## Pd3Cd3Bi2 (space group Pm, No. 6)
DFT-PBE results
density of states at the Fermi level: 0.474 states/eV per atom

## MnFePtNi (space group Pmmm, No. 47)
DFT (r2SCAN) results
D(E) averaged from about 0.2 eV below to about 0.2 eV above E_F: 0.507 states/eV per atom
mean Fermi speed: 4.844 10⁵ m/s
spin polarization near the Fermi level: -38.35 %
maximum atom-resolved spin moment: 3.832 Bohr magnetons

## MoSnS4 (space group P-3m1, No. 164)
rev-vdW-DF2 results
formation enthalpy: -0.5 eV/atom

## SnSiGe (space group Cm, No. 8), (100) biaxial strain, ε = +1.6%
GFN1-xTB (tight binding) results
strain energy: 5.038 meV atom⁻¹
⟨σ_∥⟩ (tension positive): 1.920 GPa

## ordered Sn0.25Si0.75O2 (space group C2, No. 5), (001) biaxial strain, ε = -1%
DFT-PBE results
unit cell dimension a: 7.260 Å
lattice parameter b: 7.230 Å
c lattice constant: 7.352 Å
ρ: 2.848 g/cm3
average nearest-neighbour interatomic distance: 1.657 Å
smallest first-neighbour distance of silicon: 1.623 Å

## CsInHf2O6 (space group P4/mmm, No. 123)
DFT-PBE results
computed minimum vertical band gap: 0.460 eV

## Hg3Zn2S3Se2 (space group Cm)
Stillinger-Weber (force field) results
polycrystalline shear modulus in the Voigt-Reuss-Hill approximation: 22.07 GPa
Young's modulus E in the Hill approximation: 59.60 GPa
Poisson's ratio (Voigt–Reuss–Hill average): 0.350
aggregate compressional wave velocity V_P: 3.744 km/s
polycrystalline transverse sound velocity: 1.798 km/s
Θ_D (elastic): 208.7 K

## B2NP (space group Pmm2, No. 25)
GFN1-xTB (tight binding) results
remark: doubtful
volume per atom: 12 Å³/atom